Calculated properties

## Ag3Sn in Pmmn, cleavage on the (001) plane, D0a structure, axes b < c < a, cut between atomic planes 1.75 Å apart, with Ag and Sn outermost on both sides
PBEsol on rescaled r2SCAN geometries results
remark: not checked against measurements
work of cleavage into two relaxed (1×1) surfaces: 1.583 J m-2
unrelaxed work of separation (both surfaces combined): 1.622 J m-2
rigid-block cohesive strength estimated at the separation of maximum traction in r2SCAN: 10.5 GPa

## cubic beryllium telluride in F-43m, cleavage fracture on (110) planes, cleavage across an interplanar gap of 2.00 Å, exposing Be and Te atoms on each side
r²SCAN results
remark: not checked against measurements
work of cleavage into two relaxed (1×1) surfaces: 0.898 J m-2
unrelaxed work of separation (both surfaces combined): 1.674 J m-2
maximum traction under rigid separation: 11.7 GPa
critical opening δc at peak cohesive stress: 0.6 Å
ideal work of separation per severed bond (no relaxation): 1.18 eV

## Rh in Fm-3m, cleavage through a sheet of P on Rh sites in the (111) plane, 4.0 P per nm² or 1 per 4 primitive cells of the plane, neutral cell, cut between atomic planes 2.19 Å apart
r2SCAN+rVV10 on r2SCAN geometries results
remark: not checked against measurements
energy per unit cross-sectional area to cleave into two relaxed surfaces: 4.43 J m-2

## cubic molybdenum in Im-3m, (100) cleavage with W replacing Mo atoms at the fracture plane, W coverage 2.52 atoms nm⁻² or 1 per 4 primitive 1×1 cells, no net cell charge, cleavage through a 1.58 Å interlayer gap
PBEsol on rescaled r2SCAN geometries results
remark: not checked against measurements; may be of another magnetic state
energy per unit cross-sectional area to cleave into two relaxed surfaces: 7.25 J m-2

## cubic copper in Fm-3m, (100) cleavage with Ge replacing Cu atoms at the fracture plane, Ge coverage 3.92 atoms nm⁻² or 1 per 4 primitive 1×1 cells, no net cell charge, cleavage through a 1.79 Å interlayer gap
RPBE on rescaled r2SCAN geometries results
remark: not checked against measurements
energy per unit cross-sectional area to cleave into two relaxed surfaces: 2.14 J m-2

## tetragonal niobium monoarsenide in I4₁md, cleavage fracture on (001) planes, structure type: NbAs, bulk layer spacing at the cut: 1.97 Å, terminations of the two faces: Nb/As
r²SCAN results
remark: not checked against measurements; r2SCAN probably overstates the clean faces' magnetism; the clean faces are a reconstruction, which may need heat to form
work of cleavage into two relaxed (1×1) surfaces: 2.32 J m-2

## hexagonal trisilicon tetranitride in P6₃/m, cleavage fracture on (11-21) planes, β-Si3N4-type structure, a corrugated cut whose sides interlock by 0.52 Å, with Si outermost on both sides
PBEsol on rescaled r2SCAN geometries results
remark: not checked against measurements; a lower structure may be missing; may depend on the slab's thickness
work of cleavage into two relaxed (1×1) surfaces: 5.48 J m-2

## cubic rhodium monosilicide in P2₁3, cleavage fracture on (100) planes, B20-type, cleaved between planes 1.43 Å apart, both surfaces Rh+Si terminated
PBEsol on rescaled r2SCAN geometries results
remark: not checked against measurements
work of cleavage into two relaxed (1×1) surfaces: 3.42 J m-2
unrelaxed work of separation (both surfaces combined): 3.71 J m-2
rigid-block cohesive strength estimated at the separation of maximum traction in r2SCAN: 26.8 GPa

## cubic lithium fluoride in Fm-3m, cleavage fracture on (111) planes, split across an interplanar gap of 1.15 Å, exposing lithium on one face and fluorine on the opposite face
r²SCAN results
remark: not checked against measurements; a lower structure may be missing; may depend on the slab's thickness
work of cleavage into two relaxed (1×1) surfaces: 9.49 J m-2

## cubic aluminium phosphide in F-43m, cleavage fracture on (100) planes, 5.47 Å × 5.47 Å simulation cell, separated along a stepped cut
r2SCAN+rVV10 on r2SCAN geometries results
remark: not checked against measurements; may depend on the slab's thickness
relaxed W_sep (two-surface total, lowest-energy r2SCAN geometry found): 3.28 J m-2

## orthorhombic Cu₃Sn in Pmmn, cleavage fracture on (100) planes, D0a structure, axes b < c < a, with a stepped cut in a cell of 4.28 × 9.56 Å
r2SCAN+rVV10 on r2SCAN geometries results
remark: not checked against measurements
relaxed W_sep (two-surface total, lowest-energy r2SCAN geometry found): 2.74 J m-2

## ZrAl3 in I4/mmm, cleavage on the (100) plane, D023 structure, cut between atomic planes 2.00 Å apart, with Zr and Al outermost on both sides
r2SCAN+rVV10 on r2SCAN geometries results
remark: not checked against measurements
work of cleavage into two relaxed (1×1) surfaces: 3.90 J m-2
unrelaxed work of separation (both surfaces combined): 3.97 J m-2
rigid-block cohesive strength estimated at the separation of maximum traction in r2SCAN: 26.3 GPa